First-principles data

InSbSe (Pm), sheet, 4 layers; r²SCAN+D3(BJ) (remark: doubtful: the gap is so narrow that the bands may be inverted); mean electron mass: 0.29 electron masses
InO14Sc3Si4 (R-3m, no. 166); DFT (r2SCAN); mean electron mass: 0.65 electron masses